At the DFT-r2SCAN level, ScVRu2 [Fm-3m] shows a closest Sc–Ru contact distance of 2.67 Å and a closest V–Ru contact distance of 2.67 Å.
At the DFT-r2SCAN level, K3SbO3 [P213] shows a closest Sb–O contact distance of 1.94 Å and a closest K–O contact distance of 2.62 Å.
At the r2SCAN+U level, MnCr2V3(PO4)6 [P1] shows a closest P–O contact distance of 1.49 Å, a closest V–O contact distance of 1.83 Å, a closest Cr–O contact distance of 2.02 Å and a closest Mn–O contact distance of 2.02 Å.
At the DFT-r2SCAN level, Ti2InSn [P4/mmm] shows a closest Ti–In contact distance of 3.01 Å and a closest Ti–Sn contact distance of 3.01 Å.
At the r2SCAN+rVV10 level, Tl3CmCl6 [P2_1/c] shows a shortest Cm–Cl bond length of 2.70 Å and a closest Tl–Cl contact distance of 3.08 Å.
According to DFT-r2SCAN, La3FeZn [C2/m] has a Fe–Fe nearest-neighbor distance of 2.39 Å, a closest La–Fe contact distance of 2.98 Å and a closest La–Zn contact distance of 3.17 Å.
According to DFT-r2SCAN, ordered Ba0.5Sr0.5 [Imma] has a Sr–Sr nearest-neighbor distance of 4.23 Å and a closest Ba–Sr contact distance of 4.29 Å.
At the DFT-r2SCAN level, NaTmGe2O6 [C2/c] shows a closest Ge–O contact distance of 1.71 Å, a closest Tm–O contact distance of 2.12 Å and a closest Na–O contact distance of 2.45 Å.
According to DFT-r2SCAN, Sc3MgCo [P2_1/m] has a Co–Co nearest-neighbor distance of 2.39 Å, a closest Sc–Co contact distance of 2.54 Å and a closest Sc–Mg contact distance of 3.10 Å.
According to DFT-r2SCAN, Ba6AuIn2N [P2_1/c] has a closest Ba–N contact distance of 2.74 Å, a closest Ba–Au contact distance of 3.25 Å and a closest Ba–In contact distance of 3.58 Å.
According to DFT-r2SCAN, LiAuGa2S4 [I-4] has a closest Ga–S contact distance of 2.29 Å, a closest Li–S contact distance of 2.43 Å and a closest Au–S contact distance of 2.51 Å.
At the DFT-r2SCAN level, KTbCr2O8 [P2_12_12_1] shows a closest Cr–O contact distance of 1.63 Å, a closest Tb–O contact distance of 2.27 Å and a closest K–O contact distance of 2.70 Å.
According to r2SCAN+rVV10, TlInF2 [P4mm] has a closest In–F contact distance of 2.31 Å and a closest Tl–F contact distance of 2.64 Å.
At the DFT-r2SCAN level, Mg2VPt3Sb3 [Cc] shows a closest V–Pt contact distance of 2.53 Å, a closest Pt–Sb contact distance of 2.66 Å and a closest Mg–Pt contact distance of 2.73 Å.
According to DFT-r2SCAN, La2Pd3Ga4Si [P-4m2] has a closest Pd–Ga contact distance of 2.48 Å, a closest Ga–Si contact distance of 2.57 Å and a closest La–Ga contact distance of 3.30 Å.
According to r2SCAN+rVV10, C24H24N2O8 [P-1] has a closest H–N contact distance of 1.03 Å, a closest C–H contact distance of 1.08 Å, a closest C–O contact distance of 1.21 Å and a C–C nearest-neighbor distance of 1.36 Å.
According to DFT-r2SCAN, MgPdCu2 [P4/mmm] has a Cu–Cu nearest-neighbor distance of 2.64 Å and a closest Mg–Pd contact distance of 2.64 Å.
At the r2SCAN+U+rVV10 level, TlMgVCl6 [C2/c] shows a closest V–Cl contact distance of 2.38 Å, a closest Mg–Cl contact distance of 2.48 Å and a closest Tl–Cl contact distance of 3.14 Å.
At the r2SCAN+rVV10 level, C11H18N2O3S2 [P-1] shows a closest H–N contact distance of 1.03 Å, a closest C–H contact distance of 1.09 Å, a closest C–O contact distance of 1.21 Å, a closest C–N contact distance of 1.34 Å and a closest C–S contact distance of 1.67 Å.
At the DFT-r2SCAN level, Y4Fe3C5 [C2/m] shows a C–C nearest-neighbor distance of 1.35 Å, a closest Fe–C contact distance of 1.82 Å and a closest Y–C contact distance of 2.38 Å.
At the DFT-r2SCAN level, CaMg14Ga [Amm2] shows a closest Mg–Ga contact distance of 3.01 Å, a Mg–Mg nearest-neighbor distance of 3.07 Å and a closest Ca–Ga contact distance of 3.16 Å.
At the DFT-r2SCAN level, AuTaS2 [P-6m2] shows a closest Au–S contact distance of 2.33 Å and a closest Ta–S contact distance of 2.46 Å.
According to r2SCAN+rVV10, K2VP2S7 [C2/m] has a closest P–S contact distance of 1.98 Å, a closest V–S contact distance of 2.41 Å and a closest K–S contact distance of 3.17 Å.
At the DFT-r2SCAN level, AgCuO2 [I4_122] shows a closest Cu–O contact distance of 1.92 Å and a closest Ag–O contact distance of 2.15 Å.
According to r2SCAN+U, Ba2CrO3F [P4/nmm] has a closest Cr–O contact distance of 1.90 Å, a closest Cr–F contact distance of 2.48 Å and a closest Ba–O contact distance of 2.63 Å.
At the r2SCAN+rVV10 level, C4H10ClNO2 [P21/c] shows a closest H–N contact distance of 1.03 Å, a closest C–H contact distance of 1.09 Å, a closest C–O contact distance of 1.21 Å and a closest H–Cl contact distance of 2.14 Å.
At the DFT-r2SCAN level, FeSi3 [P2_1/m] shows a closest Fe–Si contact distance of 2.24 Å.
At the DFT-r2SCAN level, Ba2Pt5P [I4mm] shows a closest Pt–P contact distance of 2.33 Å and a closest Ba–Pt contact distance of 3.00 Å.
According to DFT-r2SCAN, CaPtH6 [R-3m] has a closest Pt–H contact distance of 1.63 Å and a closest Ca–H contact distance of 2.56 Å.
According to DFT-r2SCAN, Ca3LaAl8 [P3m1] has an Al–Al nearest-neighbor distance of 2.79 Å, a closest Ca–Al contact distance of 3.30 Å and a closest La–Al contact distance of 3.31 Å.
According to DFT-r2SCAN, Co2NiPdAl4 [R-3m] has a closest Co–Al contact distance of 2.46 Å, a closest Ni–Al contact distance of 2.46 Å and a closest Pd–Al contact distance of 2.55 Å.
At the DFT-r2SCAN level, LiGdCu2F8 [I222] shows a closest Cu–F contact distance of 1.90 Å, a closest Li–F contact distance of 1.95 Å and a closest Gd–F contact distance of 2.29 Å.